First-principles data

amorphous indium gallium zinc oxide with an atomic ratio of In:Ga:Zn = 5:1:6, Zn atom (bonded to 5 O; 3.76 Å from the defect) at an O vacancy (charge 0; the missing O was bonded to 1 In and 3 Zn; nearest metals In at 1.5 Å, Zn at 1.8 Å, Zn at 1.9 Å, Zn at 2.6 Å and Zn at 3.0 Å)
functional: r²SCAN
remark: not checked against measurements; a learned potential made the glass; with the core hole its sign may differ
Zn 1s binding energy shift in the initial-state approximation, relative to the Zn mean in the pristine film: 0.01 eV
initial-state Zn 1s core-level binding energy shift relative to the same atom in the defect-free structure: 0.06 eV